Formula; Symmetry; System; Theory; Remark; Result
HgGa2Se2; C2/m; (010) surface plane, 3.7 Å film; HSE06; -; IP 5.33 eV
MnPd4Cu4; I4/mmm; (100) surface, 7.9 Å film; LDA; doubtful: it includes the strain energy of another functional's geometry; specific surface energy 2.48 J/m2
ordered In0.8Ga0.2As; I-4; neutral vacant In site, 40-atom cell, from the pure elements; PET-OMat-S (machine-learned potential); -; formation enthalpy 2.94 eV
YbNi2P2; I4/mmm; (100) surface, 9.6 Å film; PBEsol; -; density of states within about 0.2 eV of the Fermi energy 1.246 states/eV per atom